{"compound": "gas-phase reaction Sc(OEt)3 → Sc(OEt)2 + OEt", "method": "a collision-limit estimate on r2SCAN-D4//PBE0-D3(BJ)", "remark": "not checked against measurements", "upper bound on log10(k∞/s⁻¹) at 200 °C": -31.0, "upper bound on log10(k∞/s⁻¹) at 300 °C": -22.3, "upper bound on log10(k∞/s⁻¹) at 400 °C": -16.2}
{"compound": "gas-phase reaction [Lu(OH)3]2 → 2 Lu(OH)3", "method": "a collision-limit estimate on ωB97M-V//PBE0-D3(BJ)", "remark": "not checked against measurements", "upper bound on log10(k∞/s⁻¹) at 200 °C": -13.4, "upper bound on log10(k∞/s⁻¹) at 300 °C": -7.8, "upper bound on log10(k∞/s⁻¹) at 400 °C": -3.9}